hydroxylated MgO(111), with 13.1 bridging OH per nm², C atom (in C2H5S, which has no bond to the surface; bonded to 3 H and C) of the adsorbed product of the step OH* + EtSH → SEt* + H2O, coverage 1.09 per nm²; HSE06 ΔSCF on r2SCAN+rVV10 geometries (remark: not checked against measurements; the product may have lower forms); C 1s binding energy shift relative to C bonded to 3 H and C in gas-phase ethanethiol: -2.69 eV
AlN (wurtzite), Sr content 4.17% and Sn content 4.17% of cation sites, zero pressure, one Al44Sr2Sn2N48 SQS, single-domain state; HSE06 (remark: not checked against measurements); stiffness coefficient C11: 363 GPa; stiffness coefficient C12: 134 GPa; stiffness coefficient C13: 110 GPa; stiffness coefficient C33: 343 GPa; stiffness coefficient C44: 108 GPa
aqueous Sc(OH)2(H2O)-NHSc(OH)2(H2O) + F⁻ reaction (Sc–N cleavage, ScN cluster model), 3 additional explicit waters, etchant concentration 1 mol/L, via initial coordination of the entering group to the metal; LC-ωPBE-D3(BJ)/SMD//B3LYP-D4 (remark: this method missed its lab check; the change with temperature is unreliable; the metal has fewer neighbors than in many solids, so may react far more easily than its film; the metal may hold too few waters; ωB97M-V's barriers on metals are below measured ones; forms with a further bridge, which can be much lower, were left out); per-bond log10 TST rate (rate in s⁻¹) for 1 M etchant at T = 80 °C: 6.0
Si0.5Ge0.5(100)(2×1) at 1 ML H coverage (one H on each dimer atom), reaction AsH3 → AsH2* + H* (opening one of the surface's Si-Ge bonds), A = 1.22 nm², P = 10 Pa; transition-state theory on HSE06-D3(BJ)//r2SCAN+rVV10 (remark: r2SCAN+rVV10 missed its lab check on sticking probabilities; one random arrangement of the alloy); base-10 logarithm of the unimolecular rate constant from the adsorbed state in s⁻¹ at 250 °C: -5.4
bare monoclinic HfO2(-111) substrate, ordered monolayer of the thiol C7H8S (R-SH → RS* + H*, R = benzyl, H* on a surface anion); BEEF-vdW on rev-vdW-DF2 geometries (remark: this kind of calculation missed its lab check; at one density or more, protons moved, so the layer isn't quite the equation's product); packing density with the lower energy per molecule (2.29 vs. 4.58): 2.29 molecules/nm²
[Zr(O2)(OH)3(H2O)]− in water, roughly trigonal prismatic, singlet, ligand bound by 2 O; ligand, in any protonation state: peroxide; B3LYP-D4/C-PCM with no outer waters; O–H bond length of the H with the most positive partial charge: 0.971 angstrom; zero point energy EZP: 171.0 kJ mol⁻¹; coordination number of Zr: 6
amorphous SiBCN with 8 at.% H (Si28B24N54C8H10 model), reaction Si-N + H2O → Si-OH + H-N of one molecule with one Si-N bond, one bond selected for low ETS, r = 1.84 Å, CN(attacked Si) = 4 N, CN(leaving N) = 3 Si, θ(Si–N–Si) = 108° and 129° relative to the bond; transition-state theory on r2SCAN+rVV10 (remark: not checked against measurements; the glass is a bond-switching model; this glass's gap and easiest reactions may be those of defects; may be several orders of magnitude too high; no tunnelling or back reaction); log10 of the reaction rate constant k in s⁻¹ at 25 °C, starting from the molecular precursor state beside the bond: 2.9; reaction rate per bond at 25 °C in equilibrium with a gas reservoir at 1 bar (log10 of the value in s⁻¹): 2.9
bare W(110), F atom (bonded to Mo, and to 2 W of the surface) of intact adsorbed MoF6, coverage 0.88 per nm²; RPBE ΔSCF on r2SCAN+rVV10 geometries (remark: not checked against measurements; partly dissociated, with a bond stretched by over 18%; at best metastable, as a reacted form is lower); ΔBE(F 1s) vs. F bonded to Mo in MoF6(g) (adsorbate-free surface work function Φ added): -3.40 eV
zincite (ZnO), In_Zn center, each chemical potential set to the energy per atom of the pure element; rev-vdW-DF2 with HSE06 band edges (remark: not checked against measurements); formation energy ΔEf with the Fermi level at the center of the bandgap: -0.34 eV; stable charge state q at midgap EF: 1 e
Ga_Ir in Ir(111) (site depth 4.4 Å); BEEF-vdW on rescaled rev-vdW-DF2 geometries (remark: the same calculation in rev-vdW-DF2 missed its lab check on pure metals); ΔE_sub (Ga from GaH3(g) − 3/2 H2(g), Ir to Ir(s)): -1.52 eV
cyclo[CH2CH2CH2CH2CH2CH2CHCH]* → cyclo[CH2CH2CH2CHCH2CH2CHCH]* + H* on Si-terminated PtSi(011) (b < a < c); harmonic transition-state theory on optB88-vdW//rev-vdW-DF2 (remark: the same calculation in rev-vdW-DF2 missed its lab check on barriers); log10 of the rate constant of the forward reaction in s⁻¹ at 200 °C: -10.3; log10 of the rate constant of the forward reaction in s⁻¹ at 300 °C: -6.3; log10 of the rate constant of the forward reaction in s⁻¹ at 400 °C: -3.4; lg(k_rev/s⁻¹) at 300 °C, site-normalised, unit coverages: -8.0; log10 of the fraction of gas-phase collisions with the surface that lead to reaction at 300 °C: -8.7
TiN(111) covered by a complete O layer continuing the N sublattice, with H on one third of the O atoms, trimethylaluminium adsorbed, A = 0.93 nm², P = 10 Pa; transition-state theory on r2SCAN+rVV10 (remark: not checked against measurements); log10 of the equilibrium site occupancy (fraction of sites) by the intact molecule at 250 °C, neglecting reactions: -0.1
α-cristobalite SiO2(101) with single silanols (one OH per surface Si) at 4.9 per nm², reaction O-SiH3* + NH3 → O-SiH2(NH2)* + H2 (co-reactant's ligand exchange; following O-H* + SiH3(NiPr2) → O-SiH3* + HNiPr2; the grafted Si is bonded to one O of the surface), lateral cell area of 1.63 nm²; ωB97M-V//r2SCAN+rVV10 (remark: r2SCAN+rVV10 missed its lab check on barriers; a higher saddle may lie on the way); forward reaction barrier from the adsorbed state: 1.44 eV; apparent barrier referenced to separated reactants: 0.79 eV; reverse activation energy from the adsorbed products: 1.71 eV
Si dangling bond with one Ge, one O and one Si neighbour near the interface of HfO2/SiO2 on (001)-oriented Si0.75Ge0.25 strained to Si, 0.6 Å into the Si0.75Ge0.25 from interface 1, the upper (001) face of Si0.75Ge0.25 against SiO2, total charge 0, reaction: Si• + H2 → Si-H + H; HSE06 (remark: one path at one site in one model; the released atom ends up bonded, not free; this method missed its lab check); Ea,fwd: 0.86 eV; reverse activation energy: 0.85 eV; reaction energy (negative = exothermic): 0.01 eV
InGaZnO4 in the R3m structure with 11.1% Sb occupancy of the Zn positions (dopant density 1.4×10²¹ cm⁻³), crystalline, separate Ga and Zn layers, periodic dopants (q = 0), undoped r2SCAN cell, w/o SOC; HSE06 on r2SCAN geometries (remark: this method missed its lab check); increase in the optical gap ΔEg,opt (undoped host, rigid bands, equal electron density): 1.341 eV; m*_opt (undoped host, rigid bands, same electron concentration): 0.455 m₀; unscreened plasma energy Ep for an equal density of conduction electrons in the frozen band structure of the undoped crystal: 2.03 eV
H-terminated Si(001)-(2×1) with rebonded SB steps, reaction Si2H6(g) + H* → SiH3* + SiH4(g) (exchange with a surface group; the molecule's Si atom gives one of its own H atoms to the leaving group, and takes the surface's) at a surface Si atom that is rebonded to a step, lateral cell area of 4.73 nm²; transition-state theory on ωB97M-V//r2SCAN+rVV10 with a CCSD(T) cluster correction (remark: not checked against measurements); base-10 logarithm of the per-site rate (s⁻¹, per free site) of barrier crossing from the gas at 1 Torr and 400 °C: -8.9; base-10 logarithm of the per-site rate (s⁻¹, per free site) of barrier crossing from the gas at 1 Torr and 600 °C: -6.2; base-10 logarithm of the per-site rate (s⁻¹, per free site) of barrier crossing from the gas at 1 Torr and 800 °C: -4.5; base-10 logarithm of the per-site rate (s⁻¹, per free site) of barrier crossing from the gas at 1 Torr and 1000 °C: -3.2; log10 of the rate constant in s⁻¹ from the adsorbed state at 400 °C: -2.1; log10 of the rate constant in s⁻¹ from the adsorbed state at 600 °C: 1.3
an O vacancy in amorphous In-Zn oxide (In:Zn = 1:2), mean over samples; HISS + transition-state theory with r2SCAN prefactors (remark: a learned potential made the glass; not checked against measurements); activation energy of the defect diffusion coefficient, charge +2, 100–400 °C: 1.32 eV
a-Si3N4 slab terminated by NH2 (4.3 nm⁻²) and NH (4.3 nm⁻²), MoCl5 adsorbed on a full inhibitor layer of HCOOH (bound by HCOOH + NH2* → CHO2* + NH3; 4.3 per nm²), A = 1.16 nm², P = 10 Pa; transition-state theory on r2SCAN+rVV10 (remark: not checked against measurements; one patch of a glass that a learned potential made; the slab has a lower form; with estimated vibrations); log10 of the equilibrium site occupancy (fraction of sites) by the intact molecule at 400 °C, neglecting reactions: -5.4
amorphous InGaZnO4 (cooled at 270 K/ps), Zn atom (bonded to 4 O; 2.56 Å from the defect) at interstitial H (charge -1; as a hydroxyl; nearest metals Zn at 2.6 Å, Zn at 2.7 Å, Zn at 2.8 Å, In at 2.9 Å and In at 3.3 Å); r²SCAN (remark: such values missed their lab check; a learned potential made the glass; metals trap two of the electrons, and in HSE06 such forms are almost never as stable as charge +1; includes a lasting rearrangement of the glass); ⁶⁷Zn quadrupolar coupling constant C_Q: 33.4 MHz; quadrupole asymmetry parameter η: 0.29
one Li atom on free-standing monolayer h-BN with a six-atom hole (one ring) whose 6 rim atoms each carry one H; r2SCAN+rVV10 (remark: this method missed its lab check); binding strength at the deepest site, measured from the isolated atom (positive if bound): 0.28 eV; ΔETS for atom permeation, referenced to the gas-phase atom: 0.21 eV; energy change on moving one Li atom from the bulk to its most stable site: 1.35 eV; energy relative to bulk Li at the transition state for passing through: 1.83 eV; relative energy of the deepest site (zero: adatom on pristine sheet): -0.13 eV; transition-state energy for passing through the sheet, relative to an adatom on the pristine sheet: 0.36 eV
the reaction AlH(CH3)Cl* → AlHCl* + CH3* on Al-terminated RuAl(100); harmonic transition-state theory on RPBE//rev-vdW-DF2; log10 of the rate constant of the forward reaction in s⁻¹ at 200 °C: 0.5; log10 of the rate constant of the forward reaction in s⁻¹ at 300 °C: 2.7; log10 of the rate constant of the forward reaction in s⁻¹ at 400 °C: 4.2; lg(k_rev/s⁻¹) at 300 °C, site-normalised, unit coverages: 6.1; log10 of the fraction of gas-phase collisions with the surface that lead to reaction at 300 °C: -1.9
substitutional Ge atom in the top layer of Rh(100); rev-vdW-DF2; height h of Ge above the top atoms of the bare surface: 0.07 angstrom; Ge offset from the lattice site: 0.07 angstrom; closest germanium–rhodium contact distance: 2.69 angstrom; QTAIM charge of Ge: 0.33 e; maximum displacement of the host atoms: 0.02 angstrom
gas-phase reaction MoBr2 → MoBr + Br; ωB97M(2)//PBE0-D3(BJ); reaction enthalpy for bond cleavage at 298 K: 326.8 kJ mol⁻¹
V_O near the Al2O3/Al0.25Ga0.75N(0001) interface, 2.9 Å deep in a-Al2O3 on N-face Al0.25Ga0.75N (000-1), interface 2, 3 Al neighbours; HSE06 (remark: one site in one model; includes a wider rearrangement of the stack; a lower structure may be missing; this method missed its lab check); effective correlation energy U (negative for negative-U behavior), charge state +1: -0.77 eV